Calculated properties

Q: What does G₀W₀@r2SCAN + r2SCAN relaxation energies give for a Be substitutional on Al (Be_Al) in monoclinic Al₇BN₈ [Cm, no. 8] (ordered-alloy cell, site 4b, N coordination number 4, mean interatomic distance to these N atoms 1.90 Å) (remark: the host's gap may be too narrow; a doubtful quasiparticle; not converged with the cell's size; not checked against measurements)?
A: The (-/+) charge transition level above the VBM is 1.93 eV.

Q: What does r2SCAN+rVV10 give for Te adatom on free-standing monolayer 2H-WSe₂ (remark: such values missed their lab check)?
A: The (-/0) charge transition level above the VBM is 1.87 eV, the (-/0) charge transition level below the CBM is -0.17 eV and the Fermi-level position of the 0/-1 charge-state transition, with the vacuum level as zero is -3.47 eV.

Task: estimate the DD-r2SCAN result for Ag on In's site in bixbyite In2O3 [Ia-3] (in its lowest form at each charge) (remark: its two charges lie on unlike sites or axes; not checked against measurements).
Answer: (0/+) charge transition level above the VBM 1.26 eV, pressure dependence of the (+1/0) level above E_V, d(E_T − E_V)/dP 20 meV/GPa and pressure coefficient of the (+1/0) transition level relative to the conduction band, as depth below the CBM 16 meV/GPa

Q: What does HSE06 hybrid DFT give for the complex formed by an O interstitial and a Ge-site vacancy (Oᵢ–V_Ge) in zinc-blende SiGe (ordered compound, not a random alloy, M_tot(q = 0) = 0 μB, M_tot(q = -1) = 1 μB, q = -1 in a local, not global, energy minimum)?
A: The (-/0) charge transition level above the VBM is 0.65 eV and the (-/0) charge transition level below the CBM is 0.44 eV.

Task: estimate the DD-RSH-CAM + a hydrogenic model with r2SCAN's band mass result for Gd at the Ge position in Ge4SeS3 [P-1] (chemically ordered alloy, 2i site, 3 S neighbors, mean bond length 2.44 Å) (remark: this method missed its lab check; 4f levels left out).
Answer: (0/+) charge transition level above the VBM 1.54 eV and (0/+) charge transition level below the CBM 0.03 eV

Q: What does HSE06 hybrid DFT give for N on O's site next to interstitial Li in α-quartz SiO2 [P3221] (net spin 1 μB at charge -1 and 0 μB at charge -2, in a metastable form at charge -1) (remark: one charge is never the lowest (negative U); the pair isn't bound at some charges)?
A: The (2-/-) charge transition level above the VBM is 6.84 eV and the (2-/-) charge transition level below the CBM is 0.98 eV.

Q: What does DD-RSH-CAM give for a Si substitutional on P (Si_P) in tetragonal indium aluminum phosphide (InAlP₂) [P4̄m2, no. 115] (remark: not converged with the cell's size; this method missed its lab check)?
A: The (0/+) charge transition level above the VBM is 0.14 eV and the (0/+) charge transition level below the CBM is 2.24 eV.

Task: estimate the HSE06 hybrid DFT result for P substituting for Cl in free-standing monolayer BiOCl (remark: depends on the cell's size; the same atoms are lower as another defect; one charge is never the lowest in HSE06 (negative U); such values missed their lab check).
Answer: (0/+) charge transition level above the VBM 2.08 eV, (0/+) charge transition level below the CBM 1.69 eV and Fermi-level position of the +1/0 charge-state transition, with the vacuum level as zero -6.10 eV